Computed values

Formula, Case, Functional, Remark, Result
layered hexagonal (held flat) GaN with Sr on 12.5% of the cation sites and Hf on 12.5% of the cation sites, "stress-free, one quasi-random Ga36Sr6Hf6N48 cell", HSE06 on r2SCAN+rVV10 geometries, this method missed its lab check, computed band gap (counting any defect levels) 2.05 eV
"C-substituted t-phase HfO2 (space group P42/nmc), 1.56% of anion sites C, 1.56% of O sites vacant for charge compensation", "variable-cell relaxation to zero stress, Hf32CO62 supercell", LDA, "not checked against measurements; the tetragonal cell is distorted, and is tetragonal only on average", computed band gap (counting any defect levels) 3.06 eV
zinc blende GaN with Be on 4.17% of the cation sites and Si on 4.17% of the cation sites, "stress-free, one quasi-random Ga44Be2Si2N48 cell", r2SCAN+rVV10, the same calculation in HSE06 missed its lab check, computed band gap (counting any defect levels) 2.27 eV
rutile TiO2 with 2 Zn for Ti and 4 Ta for Ti in 12 formula units, "lowest arrangement found, stress-free, space group Cmmm", HSE06 on r2SCAN+rVV10 geometries, not checked against measurements, computed band gap 3.81 eV